{"formula": "yttrium niobium selenide (YNbSe4)", "sg": "C2/c", "xc": "DFT-r2SCAN", "formation energy [eV per atom]": -1.31}
{"formula": "Zr-Ti-Ta-Bi compound Zr4Ti2TaBi", "sg": "Amm2", "xc": "HSE12s", "volume [Å³ per atom]": 21.1}